Simulation summary

Cr2SnSe5 [No. 12] by r2SCAN+rVV10 -> density 5.82 g/cm³, energy above competing phases 17 meV/atom, cohesive energy 3.73 eV/atom, states at Fermi level 0.02 per eV per atom